Calculated properties

With r²SCAN+SOC, we obtain for HgAg2Br4 [#82] an energy of formation of -0.58 eV/atom. Calculations on InNi4Pd [#216] with SCAN yield an energy of formation of -0.04 eV/atom. Calculations on AsSb4P [Cm] with HSE06+D3(BJ) (remark: doubtful: it includes the strain energy of another functional's geometry) yield an energy of formation of 0.12 eV/atom. With r²SCAN, we obtain for Pt4Ag4Mn [#8] (remark: doubtful: it includes the strain energy of another functional's geometry) an energy of formation of -0.13 eV/atom. With r²SCAN, we obtain for Al2Ti6O [#164] an energy of formation of -0.94 eV/atom. Calculations on AgHg2GaSe4 [I-42m] with PBEsol yield an energy of formation of -0.30 eV/atom. Calculations on Sn2La2Sr [#127] with MACE-MPA-0 (machine-learned potential) yield an energy of formation of -0.67 eV/atom. Calculations on SnSrBa2O [#123] with MS-B86bl yield an energy of formation of -1.41 eV/atom. Calculations on TaNb3Ru4 [I4/mmm] with RPA@r²SCAN yield an energy of formation of -0.26 eV/atom. With PET-OMAD-S (machine-learned potential), we obtain for PtRh2Ru [#119] an energy of formation of 0.01 eV/atom. With HSE06, we obtain for Mo2C [Pnnm] (remark: doubtful: it includes the strain energy of another functional's geometry) an energy of formation of -0.14 eV/atom. Experimentally, Mo2C (phase not stated) has a formation enthalpy of -10.9 kcal/mol (298 K). Calculations on Mo4Al3SiGe4 [Imm2] with PBEsol yield an energy of formation of -0.29 eV/atom. With PET-OMAD-S (machine-learned potential), we obtain for BiMg2Li2As [#115] an energy of formation of -0.57 eV/atom. Calculations on Y8CoCu3S4 [Cm] with MACE-MPA-0 (machine-learned potential) yield an energy of formation of -1.14 eV/atom. With PBEsol, we obtain for Al3BAs2P2 [#8] an energy of formation of -0.30 eV/atom. Calculations on PbInBa2P [#11] with PET-MAD-S 1.6 (machine-learned potential) yield an energy of formation of -0.91 eV/atom.